| Crystal | System | Functional | Result |
|---|---|---|---|
| Cl:Si0.5Ge0.5(100)-2×1 with one terminal Cl on each of the two atoms of every dimer | recoil ejection of SiCl from the surface, kick along the outward normal to the group SiCl as a whole, which has 1 Si-Si and 2 Si-Ge bonds to the surface and whose Si lies 2.05 Å below the highest atom, 1.22 nm² cell at 0 K, one trajectory after a recoil of 7.958 eV | r2SCAN molecular dynamics | net rise of the SiCl over the first 125.78 fs 3.52 Å; net rise of the SiCl over the first 156.07 fs 4.02 Å; net rise of the SiCl over the first 190.86 fs 4.53 Å |
| Cl-modified Si(100) (1.7 Cl atoms/nm² added to the clean p(2×2) buckled-dimer surface) | recoil ejection of SiCl from the surface, kick along the outward normal to the group SiCl as a whole, which has 3 Si-Si bonds to the surface and whose Si lies 1.93 Å below the highest atom, 1.18 nm² cell at 0 K, one trajectory after a recoil of 9.227 eV | r2SCAN molecular dynamics | net rise of the SiCl over the first 122.9 fs 3.55 Å; net rise of the SiCl over the first 157.04 fs 4.02 Å |